Simulation summary

[Pd(H2O)4]²⁺ + C2H2N3⁻ = [Pd(C2H3N3)(OH)(H2O)2]⁺ + H2O (aqueous) (ligand, in any protonation state: 1,2,4-triazole) was studied in PBE0-D3(BJ)/SMD//B3LYP-D4 with 12 explicit outer waters (remark: the same calculation in ωB97M-V/SMD missed its lab check; the method's mean absolute error on like measurements is 2.2 log units; a structure keeps a stray imaginary mode), where its log10 of the stability constant at 25 °C equals 14.9.
the aqueous equilibrium [HfF5(H2O)2]⁻ + F⁻ ⇌ [HfF6]²⁻ + 2 H2O was studied in PBE0-D3(BJ)/SMD//B3LYP-D4 with no outer waters (remark: the same calculation in ωB97M-V/SMD missed its lab check; the method's mean absolute error on like measurements is 8.8 log units), where its log10 of the stability constant at 25 °C equals 21.1.
Within ωB97M-V/SMD//B3LYP-D4 with 12 explicit outer waters plus a DLPNO-CCSD(T) correction found without them, the anation of [PbF(H2O)3]⁺ by F⁻ to form [PbF2(H2O)] + 2 H2O in aqueous medium (remark: the same calculation in ωB97M-V/SMD missed its lab check; the method's mean absolute error on like measurements is 2.3 log units) is found to have a log10 of the stability constant at 25 °C of 1.7.
ligand exchange in water ([Zn(NO3)(H2O)5]⁺ + NO3⁻ ⇄ [Zn(NO3)2(H2O)4] + H2O) (ligand, in any protonation state: nitrate) was studied in ωB97M-V/SMD//B3LYP-D4 with 12 explicit outer waters plus a DLPNO-CCSD(T) correction found without them (remark: the same calculation in ωB97M-V/SMD missed its lab check; the method's mean absolute error on like measurements is 2.3 log units), where its log10 of the stability constant at 25 °C equals 1.9.
the aqueous equilibrium [Co(H2O)6]²⁺ + C5H5N ⇌ [Co(C5H5N)(H2O)5]²⁺ + H2O (ligand, in any protonation state: pyridine) was studied in r2SCAN-D4/SMD//B3LYP-D4 with 12 explicit outer waters (remark: the same calculation in ωB97M-V/SMD missed its lab check; the method's mean absolute error on like measurements is 1.9 log units), where its log10 of the stability constant at 25 °C equals 5.1.
Within ωB97M-V/C-PCM//B3LYP-D4 with no outer waters, the aqueous equilibrium [Cu(H2O)6]²⁺ + P2O7⁴⁻ ⇌ [Cu(P2O7)(H2O)4]²⁻ + 2 H2O (ligand, in any protonation state: pyrophosphate) (remark: the same calculation in ωB97M-V/SMD missed its lab check) is found to have a log10 of the stability constant at 25 °C of 46.4.
the aqueous-phase ligand substitution [Cu(H2O)6]²⁺ + C3H3N2⁻ → [Cu(C3H4N2)(OH)(H2O)3]⁺ + 2 H2O (ligand, in any protonation state: imidazole) was studied in ωB97M-V/C-PCM//B3LYP-D4 with no outer waters (remark: the same calculation in ωB97M-V/SMD missed its lab check), where its log10 of the stability constant at 25 °C equals 21.1.
Within PBE0-D3(BJ)/SMD//B3LYP-D4 with 12 explicit outer waters, the aqueous equilibrium [Fe(NO3)2(H2O)4]⁺ + NO3⁻ ⇌ [Fe(NO3)3(H2O)2] + 2 H2O (ligand, in any protonation state: nitrate) (remark: the same calculation in ωB97M-V/SMD missed its lab check; the method's mean absolute error on like measurements is 2.2 log units) is found to have a log10 of the stability constant at 25 °C of 2.4.
the aqueous binding of C2H6O7P2²⁻ to [Sr(H2O)9]²⁺ yielding [Sr(C2H6O7P2)(H2O)5] + 4 H2O (ligand, in any protonation state: 1-hydroxyethane-1,1-diphosphonate) was studied in r2SCAN-D4/SMD//B3LYP-D4 with 12 explicit outer waters (remark: the same calculation in ωB97M-V/SMD missed its lab check; the method's mean absolute error on like measurements is 1.9 log units), where its log10 of the stability constant at 25 °C equals 2.2.
Within LC-ωPBE-D3(BJ)/SMD//B3LYP-D4 with no outer waters, [Fe(H2O)6]^3+ + CH3O3S^- <=> [Fe(CH3O3S)(H2O)5]^2+ + H2O (aqueous) (ligand, in any protonation state: methanesulfonate) (remark: the same calculation in ωB97M-V/SMD missed its lab check; the method's mean absolute error on like measurements is 8.8 log units) is found to have a log10 of the stability constant at 25 °C of 6.5.
the aqueous binding of SO3²⁻ to [Cu(H2O)6]²⁺ yielding [Cu(SO3)(H2O)3] + 3 H2O (ligand, in any protonation state: sulfite) was studied in PBE0-D3(BJ)/SMD//B3LYP-D4 with 12 explicit outer waters (remark: the same calculation in ωB97M-V/SMD missed its lab check; the method's mean absolute error on like measurements is 2.2 log units), where its log10 of the stability constant at 25 °C equals 9.7.
Within r2SCAN-D4/SMD//B3LYP-D4 with 12 explicit outer waters, [Co(H2O)6]²⁺ + C3H5O3⁻ = [Co(C3H5O3)(H2O)5]⁺ + H2O (aqueous) (ligand, in any protonation state: L-lactate) (remark: the same calculation in ωB97M-V/SMD missed its lab check; the method's mean absolute error on like measurements is 1.9 log units) is found to have a log10 of the stability constant at 25 °C of 4.5.
the aqueous equilibrium [GaCl5]²⁻ + Cl⁻ ⇌ [GaCl6]³⁻ was studied in ωB97M-V/SMD//B3LYP-D4 with 12 explicit outer waters (remark: this method missed its lab check; the method's mean absolute error on like measurements is 1.8 log units; a species often fell apart among outer waters), where its log10 of the stability constant at 25 °C equals -9.3 and its ΔG° of reaction at 25 °C equals 53.3 kJ/mol.
Within r2SCAN-D4/SMD//B3LYP-D4 with 12 explicit outer waters, the aqueous equilibrium [RhCl4(H2O)2]⁻ + Cl⁻ ⇌ [RhCl5(H2O)]²⁻ + H2O (remark: the same calculation in ωB97M-V/SMD missed its lab check; the method's mean absolute error on like measurements is 1.9 log units) is found to have a log10 of the stability constant at 25 °C of -1.9.
Within DLPNO-CCSD(T)/CBS//B3LYP-D4 plus ωB97M-V/SMD solvation with no outer waters, the aqueous equilibrium [Cd(H2O)7]²⁺ + NH2OH ⇌ [Cd(NH2OH)(H2O)5]²⁺ + 2 H2O (ligand, in any protonation state: hydroxylamine) (remark: the same calculation in ωB97M-V/SMD missed its lab check; the method's mean absolute error on like measurements is 9.5 log units) is found to have a log10 of the stability constant at 25 °C of 2.9.
the aqueous binding of C4H4O6²⁻ to [Cd(H2O)7]²⁺ yielding [Cd(C4H4O6)(H2O)5] + 2 H2O (ligand, in any protonation state: L-tartrate) was studied in ωB97M-V/SMD//B3LYP-D4 with 12 explicit outer waters (remark: this method missed its lab check; the method's mean absolute error on like measurements is 1.8 log units), where its log10 of the stability constant at 25 °C equals 3.5 and its ΔG° of reaction at 25 °C equals -20.2 kJ/mol.
Within PBE0-D3(BJ)/SMD//B3LYP-D4 with no outer waters, the aqueous equilibrium [Cr(HO2)2(H2O)4]⁺ + HO2⁻ ⇌ [Cr(HO2)3(H2O)3] + H2O (ligand, in any protonation state: peroxide) (remark: the same calculation in ωB97M-V/SMD missed its lab check; the method's mean absolute error on like measurements is 8.8 log units) is found to have a log10 of the stability constant at 25 °C of 15.1.
Within r2SCAN-D4/SMD//B3LYP-D4 with 12 explicit outer waters, the aqueous equilibrium [Ga(H2O)6]³⁺ + HPO4²⁻ ⇌ [Ga(H2PO4)(OH)(H2O)4]⁺ + H2O (ligand, in any protonation state: phosphate) (remark: the same calculation in ωB97M-V/SMD missed its lab check; the method's mean absolute error on like measurements is 1.9 log units) is found to have a log10 of the stability constant at 25 °C of 2.7.
Within PBE0-D3(BJ)/SMD//B3LYP-D4 with no outer waters, the aqueous equilibrium [Mn(NH3)5(H2O)]²⁺ + NH3 ⇌ [Mn(NH3)6]²⁺ + H2O (remark: the same calculation in ωB97M-V/SMD missed its lab check; the method's mean absolute error on like measurements is 8.8 log units) is found to have a log10 of the stability constant at 25 °C of 1.5.
Within ωB97M-V/C-PCM//B3LYP-D4 with no outer waters, the aqueous equilibrium [Cr(H2O)6]³⁺ + C3H3N2⁻ ⇌ [Cr(C3H4N2)(OH)(H2O)4]²⁺ + H2O (ligand, in any protonation state: imidazole) (remark: the same calculation in ωB97M-V/SMD missed its lab check) is found to have a log10 of the stability constant at 25 °C of 37.6.
Within r2SCAN-D4/SMD//B3LYP-D4 with 12 explicit outer waters, Cu(H2O)4+ + C6H12NO4- = Cu(C6H12NO4)(H2O) + 3 H2O (in aqueous solution) (ligand, in any protonation state: bicinate) (remark: the same calculation in ωB97M-V/SMD missed its lab check; the method's mean absolute error on like measurements is 1.9 log units) is found to have a log10 of the stability constant at 25 °C of 6.5.
Within PBE0-D3(BJ)/SMD//B3LYP-D4 with no outer waters, the aqueous ligand substitution [WF6(H2O)] + F⁻ → [WF7]⁻ + H2O (remark: the same calculation in ωB97M-V/SMD missed its lab check; the method's mean absolute error on like measurements is 8.8 log units) is found to have a log10 of the stability constant at 25 °C of 24.7.
Within PBE0-D3(BJ)/SMD//B3LYP-D4 with no outer waters, [Ga(H2O)6]^3+ + H3SiO4^- <=> [Ga(H3SiO4)(H2O)5]^2+ + H2O (aqueous) (ligand, in any protonation state: silicate) (remark: the same calculation in ωB97M-V/SMD missed its lab check; the method's mean absolute error on like measurements is 8.8 log units) is found to have a log10 of the stability constant at 25 °C of 20.4.
ligand exchange in water ([Au(H2O)2]⁺ + C5H7O2⁻ ⇄ [Au(C5H7O2)(H2O)] + H2O) (ligand, in any protonation state: acetylacetonate) was studied in DLPNO-CCSD(T)/CBS//B3LYP-D4 plus ωB97M-V/SMD solvation with no outer waters (remark: the same calculation in ωB97M-V/SMD missed its lab check; the method's mean absolute error on like measurements is 9.5 log units), where its log10 of the stability constant at 25 °C equals 22.8.
[Ga(H2O)6]^3+ + NCS^- <=> [Ga(NCS)(H2O)5]^2+ + H2O (aqueous) (ligand, in any protonation state: thiocyanate) was studied in ωB97M-V/SMD//B3LYP-D4 with 12 explicit outer waters plus a DLPNO-CCSD(T) correction found without them (remark: the same calculation in ωB97M-V/SMD missed its lab check; the method's mean absolute error on like measurements is 2.3 log units), where its log10 of the stability constant at 25 °C equals -2.9.
[Ce(HO2)(H2O)6]²⁺ + HO2⁻ = [Ce(HO2)2(H2O)5]⁺ + H2O (aqueous) (ligand, in any protonation state: peroxide) was studied in r2SCAN-D4/SMD//B3LYP-D4 with 12 explicit outer waters (remark: the same calculation in ωB97M-V/SMD missed its lab check; the method's mean absolute error on like measurements is 1.9 log units; Ce's f orbital was held fixed, which can move it by several kJ/mol), where its log10 of the stability constant at 25 °C equals 4.6.
[Ga(H2O)6]^3+ + NO3^- <=> [Ga(NO3)(H2O)5]^2+ + H2O (aqueous) (ligand, in any protonation state: nitrate) was studied in PBE0-D3(BJ)/SMD//B3LYP-D4 with 12 explicit outer waters (remark: the same calculation in ωB97M-V/SMD missed its lab check; the method's mean absolute error on like measurements is 2.2 log units), where its log10 of the stability constant at 25 °C equals 0.2.
the reaction [In(H2O)6]³⁺ + C2H6O7P2²⁻ ⇌ [In(C2H6O7P2)(H2O)4]⁺ + 2 H2O in aqueous solution (ligand, in any protonation state: 1-hydroxyethane-1,1-diphosphonate) was studied in ωB97M-V/SMD//B3LYP-D4 with no outer waters (remark: this method missed its lab check; the method's mean absolute error on like measurements is 8.1 log units), where its log10 of the stability constant at 25 °C equals 21.4 and its ΔG° of reaction at 25 °C equals -122.0 kJ/mol.
Within PBE0-D3(BJ)/SMD//B3LYP-D4 with no outer waters, the aqueous equilibrium [In(H2O)6]³⁺ + C3H5O3⁻ ⇌ [In(C3H5O3)(H2O)4]²⁺ + 2 H2O (ligand, in any protonation state: L-lactate) (remark: the same calculation in ωB97M-V/SMD missed its lab check; the method's mean absolute error on like measurements is 8.8 log units) is found to have a log10 of the stability constant at 25 °C of 9.8.
[CoCl(H2O)5]²⁺ + Cl⁻ = [CoCl2(H2O)4]⁺ + H2O in aqueous solution was studied in r2SCAN-D4/SMD//B3LYP-D4 with no outer waters (remark: the same calculation in ωB97M-V/SMD missed its lab check; the method's mean absolute error on like measurements is 8.8 log units; a closed shell was kept, though an open one is lower), where its log10 of the stability constant at 25 °C equals 11.1.
the aqueous-phase complex formation step [PdCl(H2O)3]⁺ + Cl⁻ ⇄ [PdCl2(H2O)2] + H2O was studied in ωB97M-V/SMD//B3LYP-D4 with 12 explicit outer waters plus a DLPNO-CCSD(T) correction found without them (remark: the same calculation in ωB97M-V/SMD missed its lab check; the method's mean absolute error on like measurements is 2.3 log units), where its log10 of the stability constant at 25 °C equals 4.5.
[In(NH3)2(H2O)4]^3+ + NH3 <=> [In(NH3)3(H2O)3]^3+ + H2O (aqueous) was studied in ωB97M-V/SMD//B3LYP-D4 with no outer waters (remark: this method missed its lab check; the method's mean absolute error on like measurements is 8.1 log units), where its log10 of the stability constant at 25 °C equals 7.0 and its ΔG° of reaction at 25 °C equals -39.9 kJ/mol.